At the PBEsol ΔSCF on r²SCAN geometries level, a defect pair of beryllium at the gallium position and a hydrogen interstitial defect in beta-Ga2O3 [C2/m] (charge 0, on the Ga site with 4 O at 1.84 to 1.87 Å, atom: Be with 4 O at 1.60 to 1.94 Å, part of the defect) (remark: such values missed their lab check, which had only other elements) shows a Be 1s core-level binding energy shift relative to substitutional Be on the Ga site in charge state -1 of 0.58 eV. According to r²SCAN ΔSCF, a defect pair of indium at the gallium position and a beryllium interstitial defect in hexagonal GaN (charge +2, atom: Be with 3 N at 1.63 to 1.67 Å and 5 Ga at 2.24 to 2.57 Å, part of the defect) (remark: such values missed their lab check, which had only other elements) has a Be 1s core-level binding energy shift relative to substitutional Be on the Ga site in charge state -1 of 2.57 eV. At the r²SCAN ΔSCF level, Be on Al's site next to C on N's site in wurtzite AlN [P63mc] (charge 0, atom: Be with 3 N at 1.72 Å, part of the defect) (remark: such values missed their lab check, which had only other elements) shows a Be 1s core-level binding energy shift relative to substitutional Be on the Al site in charge state -1 of 0.92 eV.